Simulation summary

Crystal; Symmetry; Case; Method; Remark; Result
TiNi₅Cu₂; I4/mmm; +1.6% equibiaxial strain in (001), other strain components zero; r²SCAN+rVV10; doubtful: the average over energy may be far from the value at the Fermi level itself, and can even change the other way; average DOS within approximately ±0.2 eV of the Fermi level 0.708 states/eV per atom
CrRu₃; Pm3̄m; -; r²SCAN+SOC; -; average DOS within approximately ±0.2 eV of the Fermi level 0.996 states/eV per atom
CeSi (cerium monosilicide); Pnma; -; rMS-RPBEl; -; "average DOS within approximately ±0.2 eV of the Fermi level 2.227 states/eV per atom; electron spin polarization in an energy window around E_F 55.60 %; highest spin magnetic moment among all atomic sites 0.722 μ_B"
SrAuSn₂; Cmcm; -; SCAN; -; average DOS within approximately ±0.2 eV of the Fermi level 0.323 states/eV per atom
TaNbRh6; P4/mmm; -; HSE; -; average DOS within approximately ±0.2 eV of the Fermi level 0.343 states/eV per atom
Ta₂WGe₂; P4/mbm; +3% equibiaxial strain in (001), other strain components zero; HSE; -; average DOS within approximately ±0.2 eV of the Fermi level 0.435 states/eV per atom
Mg₃Ru₂In₂; R3̄m; -; BEEF-vdW; -; average DOS within approximately ±0.2 eV of the Fermi level 0.376 states/eV per atom
Mg4IrAuIn2; P-6m2; -; GGA-PBEsol; -; average DOS within approximately ±0.2 eV of the Fermi level 0.362 states/eV per atom
NiAl₃ (nickel trialuminide); Pmmm; ε_biax = -2.4% in the (010) plane; DFT-LDA; -; "average DOS within approximately ±0.2 eV of the Fermi level 0.414 states/eV per atom; mean Fermi speed 7.265 10⁵ m/s"
YCu₃B₂; P6/mmm; -; HSE; -; average DOS within approximately ±0.2 eV of the Fermi level 0.307 states/eV per atom
Ti2ZnGa3; Cmmm; -; GGA-PBEsol; -; "average DOS within approximately ±0.2 eV of the Fermi level 0.441 states/eV per atom; VRH shear modulus G 78.75 GPa; Young's modulus E in the Hill approximation 194.0 GPa; ν_H 0.232; aggregate compressional wave velocity V_P 5.727 km/s; aggregate shear-wave velocity V_S 3.384 km/s"
RhCu₄Ag₄; I4/mmm; -; SOGGA11; -; average DOS within approximately ±0.2 eV of the Fermi level 0.387 states/eV per atom
ε-dititanium nitride; P4₂/mnm; -; MVS; -; average DOS within approximately ±0.2 eV of the Fermi level 0.445 states/eV per atom
MoNi₄; I4/m; under uniaxial strain of +1.5% in the [110] direction, other dimensions fixed; GGA-PBEsol; -; "average DOS within approximately ±0.2 eV of the Fermi level 1.034 states/eV per atom; ΔE vs. the undeformed cell 2.733 meV/atom; σ (uniaxial, tension positive) 5.505 GPa"
Nb₃TaCo₄; P4/mmm; -; r²SCAN+SOC; -; "average DOS within approximately ±0.2 eV of the Fermi level 0.375 states/eV per atom; highest spin magnetic moment among all atomic sites 1.685 μ_B; largest orbital moment magnitude on any atom 0.076 μ_B"
Sc₂Cu₂Ga; P4/mbm; -; AM05; doubtful; average DOS within approximately ±0.2 eV of the Fermi level 0.746 states/eV per atom
Mo₂O₃ (dimolybdenum trioxide); R3̄c; under uniaxial strain of +2% in the [112̄0] direction, other dimensions fixed; GGA-PBEsol; -; "average DOS within approximately ±0.2 eV of the Fermi level 0.164 states/eV per atom; ΔE vs. the undeformed cell 5.007 meV/atom; σ (uniaxial, tension positive) 8.122 GPa"
Ba₂Cu₄Sn₃Bi; P4̄m2; ε_biax = +2% in the (100) plane; HSE; doubtful; average DOS within approximately ±0.2 eV of the Fermi level 0.454 states/eV per atom
PtSi₂; Pnnm; -; r²SCAN; -; "average DOS within approximately ±0.2 eV of the Fermi level 0.311 states/eV per atom; VRH shear modulus G 77.39 GPa; Young's modulus E in the Hill approximation 200.2 GPa; ν_H 0.293; aggregate compressional wave velocity V_P 5.513 km/s; aggregate shear-wave velocity V_S 2.982 km/s"
Sc4SnSe3; Cmmm; -0.75% biaxial strain in the (010) plane; rMS-RPBEl; -; average DOS within approximately ±0.2 eV of the Fermi level 0.432 states/eV per atom
Nb₄Al₃; I4/mmm; -; mTASK; -; average DOS within approximately ±0.2 eV of the Fermi level 0.783 states/eV per atom
Pb₂SiGe₂; Cm; uniaxial strain ε = +2% along [100]; r²SCAN; doubtful: the k-mesh, or the interpolation on it, may be too coarse; average DOS within approximately ±0.2 eV of the Fermi level 0.150 states/eV per atom
Cr2GaC MAX phase; P63/mmc; -; DFT-LDA; -; average DOS within approximately ±0.2 eV of the Fermi level 0.855 states/eV per atom
Cu₈Ga; I4/mmm; -; DFT-LDA; -; average DOS within approximately ±0.2 eV of the Fermi level 0.324 states/eV per atom
IrPtNi₂Al₄; I4mm; uniaxial strain ε = -1.5% along [110]; TM; -; average DOS within approximately ±0.2 eV of the Fermi level 0.444 states/eV per atom
Ru7Ir; P-6m2; -; GGA-PBEsol; -; average DOS within approximately ±0.2 eV of the Fermi level 0.754 states/eV per atom
Zr₃S₃Se₂Te; P3m1; ε_biax = +1.6% in the (0001) plane; GFN1-xTB (tight binding); -; average DOS within approximately ±0.2 eV of the Fermi level 0.552 states/eV per atom
Nb₃MoRu₂; P4/mmm; -; GGA-PBEsol; doubtful; average DOS within approximately ±0.2 eV of the Fermi level 0.773 states/eV per atom
Pt₂Cu₃Au₃; P2/m; -; SCAN; -; average DOS within approximately ±0.2 eV of the Fermi level 0.378 states/eV per atom
TiTe3; P21/m; +3% uniaxial strain along [100], other dimensions held; r²SCAN+D3(BJ); -; "average DOS within approximately ±0.2 eV of the Fermi level 0.327 states/eV per atom; σ (uniaxial, tension positive) 1.834 GPa"
Ba₆AlSbAs; P6̄; -; GGA-PBEsol; -; average DOS within approximately ±0.2 eV of the Fermi level 0.807 states/eV per atom
Mg₃LaZr₂; P4/mmm; -; vdW-DF-cx; doubtful; average DOS within approximately ±0.2 eV of the Fermi level 1.132 states/eV per atom